Simulation summary

Compound, Symmetry, Method, Mixing energy relative to ScRhTe and YRhTe in the F-43m structure [meV atom⁻¹]
Rh2 Sc1 Te2 Y1, "P-4m2, tetragonal", MACE-MPA-0+D3(BJ) (machine-learned potential), 7.916